Simulation summary

reaction WO₂Cl₂* + Si* → WO₂Cl* + SiCl* on the W(110) surface | harmonic transition-state theory on r2SCAN+rVV10//rev-vdW-DF2 (remark: the same calculation in rev-vdW-DF2 missed its lab check on barriers) | log10 of the backward rate constant in site⁻¹ s⁻¹ at 300 °C and unit coverages 6.1
the reaction SiHOCH3* → SiOCH3* + H* on Si-terminated TaSi2(10-12) | harmonic transition-state theory on r2SCAN+rVV10//rev-vdW-DF2 (remark: the same calculation in rev-vdW-DF2 missed its lab check on barriers) | log10 of the backward rate constant in site⁻¹ s⁻¹ at 300 °C and unit coverages 10.4